Computed values

## BaMg2Bi2 (space group P-3m1), biaxial ε_∥ = +1.5%, (0001) plane
DFT-PBE results
strain perpendicular to the (0001) plane: -0.966 %